{"formula": "MoWPd2Pt2", "sg": "Pmm2, #25", "xc": "rSCAN", "remark": "doubtful: it includes the strain energy of another functional's geometry", "mixing enthalpy with respect to Pmmn MoWPt4 and Pmmn MoWPd4 [meV/atom]": -24.27}